Simulation summary

Pd6Pt2Nb (No. 12) by r²SCAN -> DOS near E_F (about ±0.2 eV) 0.790 states/eV per atom
Ga2ZnSr2 (No. 12) by HSE12 -> DOS near E_F (about ±0.2 eV) 0.430 states/eV per atom
Bi3AsSe2 (No. 15), (010) face, 20.7 Å slab by GGA-PBEsol -> DOS near E_F (about ±0.2 eV) 0.519 states/eV per atom
Y5Pd4Ga (P4/mmm), (110) surface, 7.4 Å film by HSE -> DOS near E_F (about ±0.2 eV) 0.568 states/eV per atom
ZnV4C2S (No. 187) by r²SCAN -> DOS near E_F (about ±0.2 eV) 0.668 states/eV per atom
ScSrAs (No. 139) by r2SCAN+SOC -> DOS near E_F (about ±0.2 eV) 1.067 states/eV per atom
ZnAgHf (No. 187), (11-20) face, 11.3 Å slab by HSE -> DOS near E_F (about ±0.2 eV) 0.652 states/eV per atom
vanadium(II) oxide (No. 129), (100) face, 12.6 Å slab by GGA-PBEsol -> DOS near E_F (about ±0.2 eV) 0.639 states/eV per atom
Co2Fe3Mn (No. 65), (010) face, 11.9 Å slab by r2SCAN+rVV10 -> DOS near E_F (about ±0.2 eV) 0.663 states/eV per atom, spin polarization near the Fermi level -48.74 %, maximum atom-resolved spin moment 3.258 Bohr magnetons
WTa2Ge3Si3 (No. 5), (001) face, 13.2 Å slab by HSE -> DOS near E_F (about ±0.2 eV) 0.363 states/eV per atom
Mo6TaTi2 (No. 12), (001) face, 8.2 Å slab by vdW-DF2 -> DOS near E_F (about ±0.2 eV) 1.056 states/eV per atom
AlGaIrCa (No. 160), (11-20) face, 4.3 Å slab by r²SCAN -> DOS near E_F (about ±0.2 eV) 0.510 states/eV per atom